Calculated properties

Task: estimate the PBEsol on HSE06 geometries result for the Ti(Al)-O(N) associate in w-AlN (charge -1, spin 3/2, about C1 symmetry, nucleus: Al with 1 O at 1.80 Å and 3 N at 1.86 to 1.88 Å, 3.21 Å from the atom with the most spin).
Answer: e²qQ/h of ²⁷Al 6.78 MHz and Voronoi spin population of the atom 0.016 electrons